Task: estimate the HSE06 + transition-state theory with a kT/h prefactor result for an O vacancy near the interface of amorphous SiO2 on β-Ga2O3(-201) (5.1 Å into the amorphous SiO2 from interface 1, total charge 0, reaction: Si-Si + H2 → Si-H + H-Si) (remark: one path at one site in one model; not checked against measurements).
Answer: log10 kr (s⁻¹, ZPE-corrected, T = 125 °C) -18.8 and log10 kr (s⁻¹, ZPE-corrected, T = 400 °C) -5.6

Q: What does RPBE + transition-state theory with a kT/h prefactor give for a Si dangling bond (backed by two Si and one Ge, a centre of the Pb family) near the interface of SiO2/Si0.75Ge0.25(001) interface with the Si0.75Ge0.25 strained to Si (0.9 Å into the Si0.75Ge0.25 from interface 1, total charge 0, reaction: Si-F + H2O → Si-OH + HF) (remark: one path at one site in one model; not checked against measurements)?
A: The log10 kr (s⁻¹, ZPE-corrected, T = 125 °C) is 3.3 and the log10 kr (s⁻¹, ZPE-corrected, T = 400 °C) is 7.4.

Task: estimate the RPBE + transition-state theory with a kT/h prefactor result for a Ge DB backed by three Ge atoms near the Ge(001)/HfO2 interface (0.7 Å into the Ge from interface 2, the lower (001) face of Ge against HfO2, total charge 0, reaction: Ge-H + HF → Ge-F + H2) (remark: one path at one site in one model; an end point may not be fully relaxed; more than one step, with one saddle converged; HSE06 and r2SCAN have different tops; not checked against measurements).
Answer: log10 kr (s⁻¹, ZPE-corrected, T = 125 °C) -3.2 and log10 kr (s⁻¹, ZPE-corrected, T = 400 °C) 3.6

Q: What does r2SCAN + transition-state theory with a kT/h prefactor give for a Si dangling bond (backed by two Si and one O) near the interface of HfSiO4 on Si(001) (0.7 Å into the Si from interface 1, the upper (001) face of Si against HfSiO4, total charge 0, reaction: Si-H + H′2 → Si-H′ + HH′) (remark: one path at one site in one model; the products have a lower arrangement; the same calculation in HSE06 missed its lab check)?
A: The log10 kr (s⁻¹, ZPE-corrected, T = 125 °C) is -11.1 and the log10 kr (s⁻¹, ZPE-corrected, T = 400 °C) is -1.1.

Q: What does RPBE + transition-state theory with a kT/h prefactor give for trivalent Si center back-bonded to two Si atoms and one O atom near the Si(001)/Al2O3 interface (0.6 Å into the Si from interface 2, the lower (001) face of Si against Al2O3, total charge 0, reaction: Si• + NH3 → Si-NH2 + H) (remark: one path at one site in one model; the bonds that change differ from those named; the released atom ends up bonded, not free; not checked against measurements)?
A: The log10 kr (s⁻¹, ZPE-corrected, T = 125 °C) is 2.7 and the log10 kr (s⁻¹, ZPE-corrected, T = 400 °C) is 7.1.

Q: What does HSE06 + transition-state theory with a kT/h prefactor give for oxygen vacancy near the a-HfO2/a-SiO2 interface (1.3 Å into the amorphous HfO2 from interface 2, total charge 0, reaction: the O vacancy + H2 → 2 H on its cations) (remark: one path at one site in one model; not checked against measurements)?
A: The log10 kr (s⁻¹, ZPE-corrected, T = 125 °C) is -16.8 and the log10 kr (s⁻¹, ZPE-corrected, T = 400 °C) is -4.4.

Q: What does r2SCAN+rVV10 + transition-state theory with a kT/h prefactor give for V_O near the Al2SiO5/GaN(0001) interface (2.4 Å into the amorphous Al2SiO5 from interface 1, the Ga face, (0001), of GaN against Al2SiO5, total charge 0, reaction: Si-Si + H2 → Si-H + H-Si) (remark: one path at one site in one model; not checked against measurements)?
A: The log10 kr (s⁻¹, ZPE-corrected, T = 125 °C) is -16.2 and the log10 kr (s⁻¹, ZPE-corrected, T = 400 °C) is -4.1.

Task: estimate the r2SCAN+rVV10 + transition-state theory with a kT/h prefactor result for an In DB (neighbors: 2 P, 1 O) near the Al2O3/InP(001) interface (In-terminated InP) (0.4 Å into the InP from interface 2, the lower cation-terminated (001) face of InP against Al2O3, total charge 0, reaction: In-H + H2O → In-OH + H2) (remark: one path at one site in one model; an end point may not be fully relaxed; not checked against measurements).
Answer: log10 kr (s⁻¹, ZPE-corrected, T = 125 °C) -2.9 and log10 kr (s⁻¹, ZPE-corrected, T = 400 °C) 3.8

Task: estimate the HISS + transition-state theory with a kT/h prefactor result for a Si dangling bond (backed by three Si, a model of the Pb1 centre) near the interface of interface model 2 of SiO2 on Si(001) (1.1 Å into the Si from interface 2, total charge +1, reaction: Si-H → H in one of that atom's back bonds) (remark: one path at one site in one model; the same calculation in HSE06 missed its lab check).
Answer: log10 kr (s⁻¹, ZPE-corrected, T = 125 °C) 7.4 and log10 kr (s⁻¹, ZPE-corrected, T = 400 °C) 9.9

Q: What does HISS + transition-state theory with a kT/h prefactor give for an O vacancy near the interface of amorphous SiO2 on rutile SnO2(101) (1.9 Å into the rutile SnO2 from interface 1, total charge 0, reaction: the O vacancy + H2 → 2 H on its cations) (remark: one path at one site in one model; the H2 is bound to the site; not checked against measurements)?
A: The log10 kr (s⁻¹, ZPE-corrected, T = 125 °C) is -8.9 and the log10 kr (s⁻¹, ZPE-corrected, T = 400 °C) is 0.3.

Task: estimate the HSE06 + transition-state theory with a kT/h prefactor result for a N3≡Ga• dangling bond near the HfO2/GaN(0001) interface (0.7 Å into the GaN from interface 1, the Ga face, (0001), of GaN against HfO2, total charge 0, reaction: Ga• + NH3 → Ga-NH2 + H) (remark: one path at one site in one model; the released atom ends up bonded, not free; the path may cross electronic states; an end point may not be fully relaxed; may include a change elsewhere in the stack; more than one step, with one saddle converged; the products have a lower arrangement; the end differs between HSE06 and r2SCAN; not checked against measurements).
Answer: log10 kr (s⁻¹, ZPE-corrected, T = 125 °C) -1.4 and log10 kr (s⁻¹, ZPE-corrected, T = 400 °C) 4.7

Q: What does LC-ωPBE + transition-state theory with a kT/h prefactor give for a near-interface In dangling bond back-bonded to two As and two O atoms at Al2O3 on In-terminated InAs(001) (1.0 Å into the InAs from interface 1, the upper cation-terminated (001) face of InAs against Al2O3, total charge 0, reaction: In• + NH3 → In-NH2 + H) (remark: one path at one site in one model; the released atom ends up bonded, not free; an end point may not be fully relaxed; may include a change elsewhere in the stack; not checked against measurements)?
A: The log10 kr (s⁻¹, ZPE-corrected, T = 125 °C) is -3.2 and the log10 kr (s⁻¹, ZPE-corrected, T = 400 °C) is 3.6.

Q: What does r2SCAN + transition-state theory with a kT/h prefactor give for a Si₂Ge≡Si• centre near the HfO2/SiO2/Si0.75Ge0.25(001) interface, Si0.75Ge0.25 pseudomorphically strained to Si (0.4 Å into the Si0.75Ge0.25 from interface 1, the upper (001) face of Si0.75Ge0.25 against SiO2, total charge -1, reaction: Si-H → H in one of that atom's back bonds) (remark: one path at one site in one model; the bonds that change differ from those named; the same calculation in HSE06 missed its lab check)?
A: The log10 kr (s⁻¹, ZPE-corrected, T = 125 °C) is 9.3 and the log10 kr (s⁻¹, ZPE-corrected, T = 400 °C) is 11.0.

Q: What does LC-ωPBE + transition-state theory with a kT/h prefactor give for a Si dangling bond (backed by three Si) near the interface of HfO2 on Si(001) (0.7 Å into the Si from interface 2, the lower (001) face of Si against HfO2, total charge 0, reaction: Si• + H2S → Si-SH + H) (remark: one path at one site in one model; a route with other bond changes is lower; the released atom ends up bonded, not free; not checked against measurements)?
A: The log10 kr (s⁻¹, ZPE-corrected, T = 125 °C) is 3.3 and the log10 kr (s⁻¹, ZPE-corrected, T = 400 °C) is 7.5.

Q: What does r2SCAN + transition-state theory with a kT/h prefactor give for V_N near the SiO2/GaN(1-100) interface (1.7 Å into the GaN from interface 1, total charge +1, reaction: the N vacancy + H2 → 2 H on its cations) (remark: one path at one site in one model; may include a change elsewhere in the stack; not checked against measurements)?
A: The log10 kr (s⁻¹, ZPE-corrected, T = 125 °C) is -6.2 and the log10 kr (s⁻¹, ZPE-corrected, T = 400 °C) is 1.8.

Task: estimate the LC-ωPBE + transition-state theory with a kT/h prefactor result for an As_2O≡Ga• centre near the interface of Al2O3 on cation-terminated In0.5Ga0.5As(001) (0.5 Å into the In0.5Ga0.5As from interface 1, the upper cation-terminated (001) face of In0.5Ga0.5As against Al2O3, total charge 0, reaction: among the atoms of Ga• + NH3, a step that breaks N-H and forms Ga-H and Al-O) (remark: one path at one site in one model; a more direct path may be much lower; an end point may not be fully relaxed; the path dips below its end; the products have a lower arrangement; not checked against measurements).
Answer: log10 kr (s⁻¹, ZPE-corrected, T = 125 °C) 7.6 and log10 kr (s⁻¹, ZPE-corrected, T = 400 °C) 10.0

Q: What does r2SCAN + transition-state theory with a kT/h prefactor give for an N-vacancy defect near the interface of pseudomorphically strained Al0.25Ga0.75N on GaN(0001) (3.5 Å into the Al0.25Ga0.75N from interface 1, the Ga face, (0001), of GaN against Al0.25Ga0.75N, total charge +1, reaction: the N vacancy + H2 → 2 H on its cations) (remark: one path at one site in one model; the H2 is bound to the site; not checked against measurements)?
A: The log10 kr (s⁻¹, ZPE-corrected, T = 125 °C) is -9.7 and the log10 kr (s⁻¹, ZPE-corrected, T = 400 °C) is -0.2.